Sr4CrNb3O12 [Im-3m] / r2SCAN+U / Sr 4d partial density of states at the Fermi level per eV per Sr atom: 0.026 / Cr 3d partial density of states at the Fermi level per eV per Cr atom: 0.082 / Nb 4d partial density of states at the Fermi level per eV per Nb atom: 0.91 / O 2p partial density of states at the Fermi level per eV per O atom: 0.059
Ba6Ga2Sb [Immm] / r2SCAN meta-GGA / density of states at the Fermi energy: 0.42 per eV per atom